When the dissociation of adsorbed CH₃C(C)CHC(CH₂)CH₃ into adsorbed CH₃C(C)CHC(CH)CH₃ and H on Ru(0001) is calculated with r²SCAN+rVV10//rev-vdW-DF2 (remark: the same calculation in rev-vdW-DF2 missed its lab check), the transition-state energy relative to the adsorbed reactant is 0.26 eV.